Calculated properties

Compound & Space group & System & Method & Remark & Result \\
\hline
W$_3$Se$_5$S & - & two-dimensional crystal, ε$_{biax}$ = +2% in plane & GFN1-xTB (tight binding) & - & calculated bandgap energy 1.78 eV \\
Na$_6$S$_5$O & #157 & -0.5% biaxial strain parallel to (0001) & PBEsol & - & ε$_⊥$ (normal to the (0001) plane) 0.162 % \\
BST50 (BaSrTi$_2$O$_6$) & #123 & P4/mmm configuration, 67% heteroatomic pairs & PBE & - & configurational energy (Fm$\bar{3}$m ordering taken as zero) -2.931 meV/atom \\
HgTi3 & Pm-3m & - & PBE & doubtful: it includes the strain energy of another functional's geometry & ΔE$_f$ 0.00 eV atom⁻¹ \\
Tm$_2$Co$_6$Ga$_3$ & #167 & - & PBE & - & ΔE$_f$ -0.21 eV atom⁻¹ \\
ZnHfO$_3$ & #161 & - & MACE-MPA-0 (machine-learned potential) & doubtful; without LO-TO splitting & highest phonon wavenumber at q = 0 (without LO–TO splitting) 723 cm-1 \\
SrAl$_2$Si$_2$ & #164 & - & PBE & - & D(E) averaged from about 0.2 eV below to about 0.2 eV above E$_F$ 0.131 states/eV per atom \\
In$_3$Al$_2$As$_4$P & #160 & - & PBE & - & ΔE$_f$ -0.32 eV atom⁻¹ \\